DFT (PBEsol) predicts that GaCu2InO4 in P-3m1 (remark: doubtful: the gap is so narrow that the bands may be inverted) has a mean electron mass of 0.44 electron masses.

DFT (PBEsol) gives LaScTa₂O₈ in No. 8 (ε_[100] = -1%, uniaxial) (remark: doubtful) a mean electron mass of 1.52 electron masses.

DFT (PBEsol) predicts that wurtzite AlN in P63mc (+3% uniaxial strain along [11-20], other dimensions held) has a mean electron mass of 0.29 electron masses.

DFT (PBEsol) gives CoAlO₃ in No. 148 (P = 3 GPa) a mean electron mass of 1.71 electron masses.